Task: estimate the DFT (PBEsol) result for the (11-20) face of Co2RhLa6 in P-31m, No. 162 (10.4-Å-thick slab).
Answer: E_surf 0.92 J/m2

Task: estimate the hybrid DFT (HSE06) result for the (1 1 0) face of double perovskite OsYBa2O6 (8.8-Å-thick slab) (remark: not the ground state; doubtful: it includes the strain energy of another functional's geometry).
Answer: E_surf 1.52 J/m2